Calculations on the surface dissociation step Al(CH3)ClI* + * → Al(CH3)I* + Cl* on Al/Sc-terminated Al3Sc(111) with rev-vdW-DF2 yield a Al-Cl distance in the transition state (breaking bond) of 3.25 Å, a magnitude of the transition state's imaginary frequency (rigid slab) of 37 cm-1, a net Bader charge on the adsorbate in the transition state of -0.97 e and a zero-point correction to the forward barrier of -0.01 eV.